Computed values

Task: estimate the r²SCAN result for GaTaO4 (space group P1).
Answer: lattice constant a 6.784 Å, lattice constant b 6.815 Å, lattice constant c 7.203 Å, density 8.076 g/cm³ and mean distance to the nearest neighbour 1.916 Å

Q: What does SCAN give for MgHf3C (space group Pm-3m)?
A: The computed band gap is 0.00 eV.

Task: estimate the r²SCAN+D3(BJ)-ATM result for C8H10ClNO (space group P-1) (remark: doubtful).
Answer: hole mass (harmonic mean over directions) 2.408 m_e

Q: What does HLE16 give for Sc3Y2Ga2N7 (space group R3m) (at the lattice parameters of Sc3In2Ga2N7)?
A: The mean electron effective mass is 0.44 m_e.